Calculated properties

When Nb incorporated on the Ti sublattice ($\mathrm{Nb_{Ti}}$) in TiCo$_{2}$Al$_{2}$ (I4/mmm) (site fraction 1/5) is calculated with PBEsol, the lattice parameter along the a axis is 2.767 angstrom, the cell length c is 17.02 angstrom, the average distance from the dopant site to its 12 nearest neighbors is 2.817 angstrom and the change in average atomic volume is 0.293 %.
We ran WC on TaPd (100) (P4/nmm) (9.8 Å slab) (remark: doubtful: it includes the strain energy of another functional's geometry) and found that its specific surface energy is 2.87 J/m^2.
We ran r²SCAN+D3(BJ)-ATM on a neutral missing W atom ($\mathrm{v_{W}}$) (next to 2 S and 4 Se) in TaW$_{3}$S$_{5}$Se$_{3}$ (Pm) (24-atom simulation cell) (remark: doubtful: the average over energy may be far from the value at the Fermi level itself, and can even change the other way) and found that its density of states within about 0.4 eV of the Fermi energy is 0.115 states/eV per atom.
When BaPt$_{2}$AsSb (010) (P2$_{1}$/m) (4.6 Å slab) is calculated with r2SCAN, the work function Φ is 3.31 eV.
When BaFeP (P4/nmm) is calculated with PBEsol+DMFT, the maximum long-time d-shell magnetic moment in the paramagnetic phase is 0.258 μ_B and the largest unscreened (instantaneous) d-shell local moment is 1.698 μ_B.
When F substituting for S (next to 3 Cr) in SrCuCrS3 (P21/m) (8.33% F) is calculated with HSE06, the theoretical largest gap near E$_{F}$ is 0.700 eV, the theoretical electronic gap between occupied and empty levels is 0.367 eV, the total magnetization of the cell is 13 μ_B and the max. atomic spin moment m$_{s}$ is 3.317 μ_B.
We ran r2SCAN on Ru substituting for Fe (6-fold site) in La2Fe3 (P-3m1) (1 in 18) and found that its density of states within about 0.4 eV of the Fermi energy is 0.973 states/eV per atom, its spin polarization near the Fermi level is -22.61 %, its total magnetization of the cell is 36.5 μ_B and its max. atomic spin moment m$_{s}$ is 2.688 μ_B.
When a neutral missing Fe atom ($\mathrm{v_{Fe}}$) (site 3 of 4) in Fe$_{7}$Co (R-3m) (32-atom simulation cell) is calculated with r2SCAN, the density of states within about 0.4 eV of the Fermi energy is 0.613 states/eV per atom, the spin polarization near the Fermi level is -56.86 %, the total magnetization of the cell is 79.38 μ_B and the max. atomic spin moment m$_{s}$ is 2.996 μ_B.
When BaZn2Ga5 (Immm) is calculated with HSEsol, the density of states within about 0.4 eV of the Fermi energy is 0.239 states/eV per atom.
We ran r²SCAN+rVV10 on TiCoGe$_{2}$ (100) (P4/nmm) (3.7 Å slab) and found that its specific surface energy is 1.59 J/m^2.
We ran PBEsol on PuPt (001) (Cmcm) (8.5 Å slab) and found that its magnetic moment is 2.72 μB per atom.
We ran r²SCAN+SOC on Ta$_{11}$W (010) (Cmmm) (13.9 Å slab) and found that its density of states within about 0.2 eV of the Fermi energy is 1.248 states/eV per atom.
We ran PBEsol on a neutral missing Mg atom ($\mathrm{v_{Mg}}$) (site 1 of 2) in Mg$_{2}$CdZn$_{3}$O$_{6}$ (Pm) (supercell size: 24 atoms, reference: pure elements) and found that its defect formation enthalpy ΔH$_{f}$ is 8.18 eV.
When the (001) surface of ε-FeSi (P213) (6.6 Å film) is calculated with PBEsol, the max. atomic spin moment m$_{s}$ is 1.568 μ_B.
When a neutral Mo-on-Ta antisite defect ($\mathrm{Mo_{Ta}}$) (site 3 of 3) in Ta$_{5}$Mo$_{3}$ (P4/mmm) (32-atom simulation cell) is calculated with r2SCAN, the density of states within about 0.4 eV of the Fermi energy is 0.852 states/eV per atom.
When Bi$_{2}$O$_{2}$S (100) (Pnnm) (7.6 Å slab) is calculated with r²SCAN+rVV10, the ionisation energy is 5.10 eV.